Calculated properties

Pb3In2Cl8 (C2/m) was studied in r2SCAN+rVV10, where its calculated direct gap Eg^dir equals 2.41 eV and its calculated energy gap including spin-orbit interaction equals 2.02 eV.